First-principles data

(001)-oriented Ti2VO6 surface (space group No. 58), 12.4 Å film; CHGNet 0.3.0 (machine-learned potential); surface energy: 1.2 J/m²
(010)-oriented Bi2Te2Se surface (space group No. 11), 10.8 Å film; SCAN (remark: doubtful: it includes the strain energy of another functional's geometry); surface energy: 0.3 J/m²
FePd2Cu (space group P4/mmm), (110) surface, 7.7 Å film; DFT (r2SCAN); surface energy: 1.8 J/m²
(101)-oriented V2Mn3Al surface (space group No. 123), 8.2 Å film; DFT (r2SCAN) (remark: doubtful); surface energy: 2.2 J/m²
ScNi2Sb (space group P63/mmc), (10-10) surface, 10.9 Å film; PET-OMat-S (machine-learned potential); surface energy: 1.6 J/m²
(100)-oriented TaIrNiZn surface (space group No. 119), 3.9 Å film; DFT (PBEsol); surface energy: 2.5 J/m²
(11-20)-oriented WMo2Ru3 surface (space group No. 187), 6.9 Å film; GAM (remark: doubtful: it includes the strain energy of another functional's geometry); surface energy: 3.2 J/m²
(010)-oriented Au8Ag3Al2 surface (space group No. 65), 14.9 Å film; DFT (PBEsol); surface energy: 1.2 J/m²
MgCdTe2 (space group R3m), (11-20) surface, 11.4 Å film; HSE12 (remark: doubtful: it includes the strain energy of another functional's geometry); surface energy: 0.3 J/m²
(110)-oriented TiTaWAl surface (space group No. 216), 4.5 Å film; r2SCAN+SOC; surface energy: 2.5 J/m²
(001)-oriented Au2Cu surface (space group No. 139), 5.7 Å film; HSEsol+SOC (remark: doubtful: it includes the strain energy of another functional's geometry); surface energy: 1.0 J/m²
(101)-oriented SrSc2In3 surface (space group No. 123), 13.8 Å film; DFT-LDA (remark: doubtful: it includes the strain energy of another functional's geometry); surface energy: 1.2 J/m²
(11-20)-oriented Fe2Co surface (space group No. 164), 7.9 Å film; DFT (r2SCAN); surface energy: 2.7 J/m²
(11-20)-oriented Mn2FeCo surface (space group No. 160), 4.9 Å film; MACE-MPA-0 (machine-learned potential); surface energy: 2.6 J/m²
Rh3Pt (space group I4/mmm), (100) surface, 3.8 Å film; DFT (PBEsol); surface energy: 2.7 J/m²
WGe2 (space group Pnma), (001) surface, 8.5 Å film; DFT (PBEsol); surface energy: 2.6 J/m²
(110)-oriented ordered TiTa0.5Nb0.5C2 surface (space group No. 99), 4.4 Å film; DFT (r2SCAN); surface energy: 1.9 J/m²
MgTi2Ir2 (space group P4/mbm), (101) surface, 10.9 Å film; DFT (r2SCAN); surface energy: 2.1 J/m²
(110)-oriented CaY3Bi4 surface (space group No. 13), 11.2 Å film; MACE-MPA-0 (machine-learned potential); surface energy: 0.6 J/m²
(0001)-oriented VMo4 surface (space group No. 166), 4.5 Å film; hybrid DFT (HSE06) (remark: doubtful: it includes the strain energy of another functional's geometry); surface energy: 3.3 J/m²
Sr2Pd2Ag (space group P4/mbm), (100) surface, 11.1 Å film; DFT (PBEsol); surface energy: 0.8 J/m²
PdNiSb (space group F-43m), (110) surface, 8.3 Å film; DFT (PBEsol); surface energy: 1.3 J/m²
(100)-oriented Mg7Sn surface (space group No. 139), 11.2 Å film; BEEF-vdW (remark: doubtful: it includes the strain energy of another functional's geometry); surface energy: 0.8 J/m²
(110)-oriented FeCoPdNi surface (space group No. 99), 3.6 Å film; vdW-DF-C09 (remark: doubtful: it includes the strain energy of another functional's geometry); surface energy: 2.6 J/m²